{"compound": "B at the Ru/TiN coincidence phase boundary, (0001) plane of Ru against the Ti-terminated (111) plane of TiN", "system": "one solute atom per 1.01 nm², matched at 16:13 surface cells, rotated by 13.9°, TiN strained by 0.3% and 0.3%", "method": "DFT-r2SCAN", "remark": "not checked against measurements; an idealized interface, with no sites tried inside the TiN; the conductor would break within itself first", "ΔE_FS of an interstitial solute, bulk Ru site to TiN fracture surface (negative if bound) [eV]": -0.28}
{"compound": "p(2×2) asymmetric-dimer model of clean Si(100)", "system": "one impact of a neutral 15 eV Ar atom, incident along the normal, aimed at a point 0.1 Å from the middle of the widest gap between the top atoms, on a line that passes 2.00 Å from Si 1.4 Å below the top and 0.10 Å from Si 2.7 Å below the top, slab at 0 K, depths below the host's highest atom, negative above it", "method": "r2SCAN molecular dynamics", "remark": "one trajectory, not a mean", "slab kinetic energy at 671.7 fs [eV]": 4.62}
{"compound": "Si at the Σ11 [1-10] symmetric tilt grain boundary with (113) boundary plane in fcc Cu", "system": "substituting for Cu, 1.18 solute atoms per nm²", "method": "PBEsol + Landauer transport", "remark": "the same calculation in r2SCAN missed its lab check on pure metals' clean boundaries; may not be converged", "ΔRA relative to the clean boundary [fΩ m²]": 0.0529, "Sharvin-corrected specific resistance [fΩ m²]": 0.118, "R̄ [%]": 11.8, "Landauer conductance per unit area [×10¹⁵ S/m²]": 1.002}
{"compound": "the gas-phase dissociative ionization e⁻ + ZnCl(Me-amd) → Zn(Me-amd)⁺ + Cl + 2 e⁻", "system": "Me-amd: N,N'-dimethylacetamidinato", "method": "B2GP-PLYP-D3(BJ)//ωB97X-D3(BJ)", "remark": "not checked against measurements", "thermochemical reaction threshold ΔE(0 K) [eV]": 11.13}
{"compound": "amorphous Si3N4 with 4.3 NH2 and 4.3 NH per nm²", "system": "reaction N-H* + Hf(OtBu)4 → N-Hf(OtBu)3* + tBuOH (Hf(OtBu)4 = tetrakis(tert-butoxo)hafnium), 2.33 nm² cell", "method": "optB88-vdW//r2SCAN+rVV10", "remark": "not checked against measurements; its edge-sharing tetrahedra may be unusually reactive; one patch of a glass that a learned potential made; the slab has a lower form", "reaction energy with the products still adsorbed, referenced to the separated reactants [eV]": -1.46, "reaction energy between isolated reactants and isolated products [eV]": -0.69, "desorption energy of the gaseous by-product [eV]": 0.77}
{"compound": "(101) surface of α-cristobalite SiO2 with a single-silanol density of 4.9 nm⁻²", "system": "C atom (in C8H8O2Ru; bonded to O and Ru; one of 2 alike) of the adsorbed product of the step Ru(chd)(CO)3 → Ru(chd)(CO)2* + CO (chd = 1,3-cyclohexadiene), coverage 0.61 per nm²", "method": "r2SCAN+rVV10", "remark": "the product may have lower forms", "r(C-O) [Å]": 1.16, "r(C-Ru) [Å]": 1.87, "Δz above the uppermost heavy atom of the adsorbate-free surface [Å]": 1.0}
{"compound": "Ni–Rb pair (neutral atoms, isolated)", "system": "lowest electronic state found, classical scattering by the repulsive part of the potential, by centre-of-mass energy", "method": "scalar-relativistic CCSD(T)", "remark": "not checked against measurements; less sure, as one determinant describes the pair poorly", "σ_MT(E = 100 eV) [Å²]": 3.69, "σ_MT(E = 300 eV) [Å²]": 2.35, "σ_MT(E = 1000 eV) [Å²]": 1.34, "σ_MT(E = 3000 eV) [Å²]": 0.692}
{"compound": "reaction AlH2(Cp)* → AlH2* + (Cp)* on Al/Ir-terminated IrAl(110)", "method": "harmonic transition-state theory on rev-vdW-DF2", "remark": "this method missed its lab check on barriers; a bond is so stretched that an adsorbate may be little more than its pieces; the barrier may be far too high, as the path may not begin at the reactant's lowest pose", "log10(k_f/s⁻¹) at 200 °C": -4.5, "log10(k_f/s⁻¹) at 300 °C": -1.5, "log10(k_f/s⁻¹) at 400 °C": 0.6, "300 °C reverse rate constant per site at unit coverages, log10(k/s⁻¹)": -0.6}